When P_Se in tetragonal MnFe3Se4 in P-42m (1 of 16 replaced) is calculated with DFT-PBEsol, the lattice constant a is 5.306 Å, the lattice constant c is 5.253 Å, the mean distance from the doped site to its 4 nearest neighbours is 2.176 Å and the change in volume per atom is -1.698 %.
We ran DFT-r2SCAN on S_N in orthorhombic Nb2CN in Imm2 (25% S doping) and found that its lattice constant a is 3.058 Å, its lattice constant b is 5.850 Å, its lattice constant c is 5.272 Å, its mean distance from the doped site to its 6 nearest neighbours is 2.392 Å and its change in volume per atom is 5.492 %.
We ran DFT-HSE06 on Co substituting for Zn in ilmenite-type ZnSnO3 in R-3 (7.14% Co) and found that its lattice constant a is 5.293 Å, its lattice constant c is 14.12 Å, its mean distance from the doped site to its 6 nearest neighbours is 2.158 Å and its change in volume per atom is -0.021 %.
We ran DFT-PBEsol on Al_Si in trigonal diiron silicide (Fe2Si) in P-3m1 (1 of 12 replaced) and found that its lattice constant a is 3.890 Å, its lattice constant c is 4.780 Å, its mean distance from the doped site to its 8 nearest neighbours is 2.428 Å and its change in volume per atom is 0.450 %.
When Mn_Al in magnesium aluminate spinel in Fd-3m (1 of 16 replaced) is calculated with DFT-r2SCAN, the lattice constant a is 8.101 Å, the mean distance from the doped site to its 6 nearest neighbours is 2.011 Å and the change in volume per atom is 0.849 %.
When Sn substituting for In in CrCo2In in Fm-3m (1 in 8) is calculated with DFT-PBEsol, the lattice constant a is 5.888 Å, the mean distance from the doped site to its 8 nearest neighbours is 2.530 Å and the change in volume per atom is 0.111 %.
We ran DFT-r2SCAN on tetragonal AuCuSn in P4/nmm and found that its lattice constant a is 4.103 Å, its lattice constant c is 6.477 Å, its density is 11.55 g/cm³, its mean distance to the nearest neighbour is 2.719 Å and its mean distance from Au to its 9 nearest neighbours is 2.796 Å.
We ran DFT-r2SCAN on Pt_Pd (next to 6 Cu and 6 Pd) in rhombohedral Pd6Ag2Cu3 in R-3m (5.56% Pt doping) and found that its lattice constant a is 2.758 Å, its lattice constant c is 72.48 Å, its mean distance from the doped site to its 12 nearest neighbours is 2.686 Å and its change in volume per atom is 0.007 %.
When KCN4HO5 in Cc is calculated with DFT-r2SCAN, the lattice constant a is 13.63 Å, the lattice constant b is 6.119 Å and the lattice constant c is 9.479 Å.
When Y2InSn2 in P4/mbm is calculated with DFT-r2SCAN, the lattice constant a is 7.811 Å and the lattice constant c is 4.420 Å.
When Se substituting for Te in Hf3Te2 in I4/mmm (1 in 10) is calculated with r2SCAN+D3(BJ), the lattice constant a is 3.665 Å, the lattice constant c is 18.14 Å, the mean distance from the doped site to its 5 nearest neighbours is 2.756 Å and the change in volume per atom is -1.116 %.
When trigonal Ti6NO2 in P-31m is calculated with DFT-r2SCAN, the lattice constant a is 5.138 Å, the lattice constant c is 4.768 Å, the density is 5.077 g/cm³, the mean distance to the nearest neighbour is 2.071 Å and the shortest distance between two atoms is 2.060 Å.